{"compound": "La substituting for Ti in a stack of amorphous HfO2 sandwiched between TiN(001) electrodes", "system": "0.7 Å from the terminating plane of the electrode at interface 1, local bonding 5 N + 1 O, density per area 8.6×10¹³ cm⁻²", "method": "DFT-r2SCAN", "remark": "one site in one model; not checked against measurements", "energy of formation with respect to double hexagonal close-packed lanthanum and hexagonal close-packed titanium, with the Fermi level set by the electrode [eV]": 1.84}